reactant complex (RC) of the protolysis CuI(g) + H₂O₂(g) → Cu(OOH)(g) + HI(g), calculated as a singlet / ωB97M-V//ωB97X-D3(BJ) (remark: not checked against measurements) / enthalpy at 298 K relative to the separated reactants -83.6 kJ/mol
pre-reactive complex in the gas-phase reaction of HfI₄ with (CH₃)₂NNH₂ forming Hf(CH₃N(CH₃)NH)I3 and HI, calculated as a singlet / PW6B95-D3(BJ)//ωB97X-D3(BJ) (remark: not checked against measurements) / enthalpy at 298 K relative to the separated reactants -102.5 kJ/mol
product complex of the gas-phase protolysis TaH3Cp2 + N2H4 → TaH3(NH2NH)Cp + CpH, calculated as a singlet / PW6B95-D3(BJ)//ωB97X-D3(BJ) (remark: not checked against measurements) / enthalpy at 298 K relative to the separated reactants 77.8 kJ/mol
gas-phase TaHBr₄···AlH₃ adduct formed prior to ligand exchange to TaH₂Br₃ and AlH₂Br, calculated as a singlet / PW6B95-D3(BJ)//ωB97X-D3(BJ) (remark: not checked against measurements) / enthalpy at 298 K relative to the separated reactants -131.9 kJ/mol
product complex of the gas-phase protolysis Ru(MeCp)2 + N2H4 → Ru(NH2NH)(MeCp) + MeCpH, singlet; MeCpH: 1-methylcyclopentadiene / ωB97M-V//ωB97X-D3(BJ) (remark: not checked against measurements) / enthalpy at 298 K relative to the separated reactants 123.4 kJ/mol
intermediate of the gas-phase ligand exchange ZrF₄ + Al(N(CH₃)₂)3 → Zr(N(CH₃)₂)F₃ + Al(N(CH₃)₂)2F, spin multiplicity 1, containing both the breaking and the forming bonds / PW6B95-D3(BJ)//ωB97X-D3(BJ) (remark: not checked against measurements) / enthalpy at 298 K relative to the separated reactants -207.9 kJ/mol
product complex of the gas-phase silylation Ni(tmeda)Cl2 + SiH4 → Ni(tmeda)(SiH3)Cl + HCl, triplet; tmeda: tetramethylethylenediamine / r2SCAN-D4//ωB97X-D3(BJ) (remark: not checked against measurements) / enthalpy at 298 K relative to the separated reactants 96.7 kJ/mol
the reactant complex of the gas-phase protolysis Ru(acac)2(CO)2 + N2H4 → Ru(NH2NH)(acac)(CO)2 + Hacac, singlet; Hacac: acetylacetone (enol), acac: acetylacetonate / ωB97M-V//ωB97X-D3(BJ) (remark: not checked against measurements) / enthalpy at 298 K relative to the separated reactants -29.5 kJ/mol
intermediate species in the vapor-phase ligand exchange of B(CH₂CH₃)₂(CH₃) with Zn(C₂H₅)₂ producing B(CH₂CH₃)₃ and Zn(C₂H₅)(CH₃), spin multiplicity 1, containing both the breaking and the forming bonds / r2SCAN-D4//ωB97X-D3(BJ) (remark: not checked against measurements) / enthalpy at 298 K relative to the separated reactants -4.3 kJ/mol
the product complex of the gas-phase protolysis Ru(CH2CHCH2)2(cod) + CH3OH → Ru(CH2CHCH2)(CH3O)(cod) + CH3CHCH2, singlet; cod: 1,5-cyclooctadiene / r2SCAN-D4//ωB97X-D3(BJ) (remark: not checked against measurements) / enthalpy at 298 K relative to the separated reactants 26.5 kJ/mol
reactant complex of the gas-phase protolysis Ni(tmeda)Cl2 + (CH3)2NNH2 → Ni(CH3N(CH3)NH)(tmeda)Cl + HCl, triplet; tmeda: tetramethylethylenediamine / PW6B95-D3(BJ)//ωB97X-D3(BJ) (remark: not checked against measurements) / enthalpy at 298 K relative to the separated reactants -74.0 kJ/mol
post-reactive complex in the gas-phase abstraction reaction of F atoms with SiH₃N(CH₃)₂ to give SiH₂N(CH₃)₂ and HF, spin multiplicity 2 / ωB97M-V//ωB97X-D3(BJ) (remark: not checked against measurements) / enthalpy at 298 K relative to the separated reactants -216.4 kJ/mol
reactant complex of the gas-phase abstraction Rh(EtCp)(CO)2 + H → Rh(cyclo[C(CH2CH2)CHCHCHCH])(CO)2 + H2, spin multiplicity 2 / PW6B95-D3(BJ)//ωB97X-D3(BJ) (remark: not checked against measurements) / enthalpy at 298 K relative to the separated reactants -104.6 kJ/mol
reactant complex (RC) of the protolysis ScBr₂I(g) + HI(g) → ScBrI₂(g) + HBr(g), calculated as a singlet / ωB97M-V//ωB97X-D3(BJ) (remark: not checked against measurements) / enthalpy at 298 K relative to the separated reactants -55.7 kJ/mol
an intermediate of the gas-phase ligand exchange MoBr4 + AlI3 → MoBr3I + AlBrI2, triplet, with both the old and the new bonds / r2SCAN-D4//ωB97X-D3(BJ) (remark: not checked against measurements) / enthalpy at 298 K relative to the separated reactants -60.7 kJ/mol
gas-phase Pt(CH₂CHCH₂)₂···Ga(CH₃)₃ adduct formed prior to ligand exchange to Pt(CH₂CHCH₂)(CH₃) and Ga(CH₂CHCH₂)(CH₃)₂, calculated as a singlet / ωB97M-V//ωB97X-D3(BJ) (remark: not checked against measurements) / enthalpy at 298 K relative to the separated reactants -38.1 kJ/mol
post-reaction complex of the ligand exchange RhCl₃ + SiH₂Cl₂ → RhHCl₂ + SiHCl₃ in the gas phase, calculated as a singlet / ωB97M-V//ωB97X-D3(BJ) (remark: not checked against measurements; a ground state's spin is unsure) / enthalpy at 298 K relative to the separated reactants -200.1 kJ/mol
the product complex of the gas-phase protolysis Mo((CH3)3CN)2(N(CH3)2)2 + HCOOH → Mo((CH3)3CN)2(N(CH3)2)(HCOO) + HN(CH3)2, singlet / PBE0-D3(BJ)//ωB97X-D3(BJ) (remark: not checked against measurements) / enthalpy at 298 K relative to the separated reactants -93.9 kJ/mol
product complex of the gas-phase protolysis Rh(EtCp)(CO)2 + CH3OH → Rh(CH3O)(CO)2 + EtCpH, singlet; EtCpH: 1-ethylcyclopentadiene / PW6B95-D3(BJ)//ωB97X-D3(BJ) (remark: not checked against measurements) / enthalpy at 298 K relative to the separated reactants 77.1 kJ/mol
the reactant complex of the gas-phase insertion SiH2I2 + SiHCl → SiH2ClSiHI2, singlet / PBE0-D3(BJ)//ωB97X-D3(BJ) (remark: not checked against measurements) / enthalpy at 298 K relative to the separated reactants -41.0 kJ/mol
reactant complex (RC) of the protolysis Mo(CH₃O)₂Cl₃(g) + CH₃OH(g) → Mo(CH₃O)₃Cl₂(g) + HCl(g), spin multiplicity 2 / r2SCAN-D4//ωB97X-D3(BJ) (remark: not checked against measurements) / enthalpy at 298 K relative to the separated reactants -86.8 kJ/mol
gas-phase RuHCl₃···BH₃ adduct formed prior to ligand exchange to RuH₂Cl₂ and BH₂Cl, calculated as a singlet / r2SCAN-D4//ωB97X-D3(BJ) (remark: not checked against measurements; a ground state's spin is unsure) / enthalpy at 298 K relative to the separated reactants -78.4 kJ/mol
product complex of the gas-phase ligand exchange Al(CH3CH(CH3)O)(CH3)2 + GeH4 → AlH(CH3)2 + GeH3OCH(CH3)2, calculated as a singlet / r2SCAN-D4//ωB97X-D3(BJ) (remark: not checked against measurements) / enthalpy at 298 K relative to the separated reactants 22.7 kJ/mol
gas-phase CoCl₂·N₂O reactant complex for oxygen transfer giving CoOCl₂ + N₂, S = 3/2 / PW6B95-D3(BJ)//ωB97X-D3(BJ) (remark: not checked against measurements) / enthalpy at 298 K relative to the separated reactants -24.6 kJ/mol
the reactant complex of the gas-phase protolysis Ir(acac)3 + CH3OH → Ir(CH3O)(acac)2 + Hacac, singlet; Hacac: acetylacetone (enol), acac: acetylacetonate / r2SCAN-D4//ωB97X-D3(BJ) (remark: not checked against measurements) / enthalpy at 298 K relative to the separated reactants -35.8 kJ/mol
reactant complex (RC) of the protolysis RhCl₃(g) + PH₃(g) → Rh(PH₂)Cl₂(g) + HCl(g), calculated as a singlet / PW6B95-D3(BJ)//ωB97X-D3(BJ) (remark: not checked against measurements; a ground state's spin is unsure) / enthalpy at 298 K relative to the separated reactants -179.3 kJ/mol
the reactant complex of the gas-phase protolysis In(CH3O)Cl2 + CH3OH → In(CH3O)2Cl + HCl, singlet / PBE0-D3(BJ)//ωB97X-D3(BJ) (remark: not checked against measurements) / enthalpy at 298 K relative to the separated reactants -79.3 kJ/mol
post-reaction complex of the ligand exchange Mo(CH₃)₂F₄ + Al(CH₃)₃ → Mo(CH₃)₃F₃ + Al(CH₃)₂F in the gas phase, calculated as a singlet / r2SCAN-D4//ωB97X-D3(BJ) (remark: not checked against measurements) / enthalpy at 298 K relative to the separated reactants -191.5 kJ/mol
pre-reaction complex of the gas-phase oxidative addition Co(CO)₂(NO) + HBr → CoHBr(CO)₂(NO), calculated as a singlet / r2SCAN-D4//ωB97X-D3(BJ) (remark: not checked against measurements; spin-contaminated) / enthalpy at 298 K relative to the separated reactants -48.2 kJ/mol
reactant complex (RC) of the protolysis MoCl₅(g) + CH₃CH₂OH(g) → Mo(CH₃CH₂O)Cl₄(g) + HCl(g), spin multiplicity 2 / PBE0-D3(BJ)//ωB97X-D3(BJ) (remark: not checked against measurements) / enthalpy at 298 K relative to the separated reactants -67.8 kJ/mol
post-abstraction complex for Zn(CH₃)₂ + NH₂ → Zn(CH₂)(CH₃) + NH₃ (gas phase), spin multiplicity 2 / ωB97M-V//ωB97X-D3(BJ) (remark: not checked against measurements) / enthalpy at 298 K relative to the separated reactants -61.7 kJ/mol
post-reaction complex of the ligand exchange SnCl₂ + AlI₃ → SnClI + AlClI₂ in the gas phase, calculated as a singlet / PBE0-D3(BJ)//ωB97X-D3(BJ) (remark: not checked against measurements) / enthalpy at 298 K relative to the separated reactants -156.1 kJ/mol